Within HSE06-D3(BJ)//r2SCAN+rVV10 with a CCSD(T) cluster correction, the etch step (*O)3Si(NH2) + HF(g) → (*O)2SiF(NH2) + *OH (HF breaking the Si-O back bond, with a neighbouring group of the surface as the proton's relay) on (101) face of α-cristobalite SiO₂ carrying 4.9 NH₂ per nm² (1.63 nm² cell) (remark: not checked against measurements; the surface is metastable, as it has a lower form) is found to have a pre-reaction adsorption energy (negative = favorable) of -0.68 eV and a reaction energy ΔE_r (product relative to isolated reactants) of -0.16 eV.
The etch step (*Si)(*SiH)Si(OH)2 + H2O(g) → (*SiH)Si(OH)3 + *SiH (H2O breaking the Si-Si back bond; once the site has reacted with 1 H2O) on H-terminated Si(110) (one H per surface Si atom) (1.25 nm² cell) was studied in rev-vdW-DF2//r2SCAN+rVV10 (remark: not checked against measurements), where its pre-reaction adsorption energy (negative = favorable) equals -0.48 eV and its reaction energy ΔE_r (product relative to isolated reactants) equals -1.44 eV.
The reaction P(SiH3)3(g) → P(SiH3)2* + SiH3* (dissociative adsorption; the two halves go to facing atoms of two dimer rows) at whichever two nearby dimer atoms give the lowest path (bare Ge and bare Ge) on clean Ge(001) 2×1 (2.56 nm² cell) was studied in RPBE//r2SCAN+rVV10 (remark: not checked against measurements), where its adsorption energy prior to reaction, negative for binding equals -0.14 eV, its ΔE_rxn from the separated reactants to the product equals -0.35 eV and its reaction energy ΔE, separated reactants → product, at the most favorable site found equals -0.68 eV.
Within r2SCAN+rVV10, the reaction Al-N-H* + BCl3 → Al-N-BCl2* + HCl (next cycle's ligand exchange; following N-H* + AlMe3 → N-AlMe2* + CH4 and then N-AlMe2* + NH3 → N-AlMe(NH2)* + CH4 and then N-AlMe(NH2)* + NH3 → N-Al(NH2)2* + CH4; the grafted Al is bonded to one N and two NH2 of the surface) on β-Si3N4(0001) with 6.0 NH2 and 6.0 NH per nm² (1.50 nm² cell) (remark: not checked against measurements) is found to have an adsorption energy prior to reaction (negative values indicate binding) of -2.12 eV, a reaction energy from separated reactants to separated products of -0.84 eV, an energy of reaction ΔE_r at the most favourable site studied (reactants and products both separated) of -0.93 eV, a ΔE (separated reactants → adsorbed products, before desorption) of -1.42 eV and an E_des of the gas-phase product of 0.58 eV.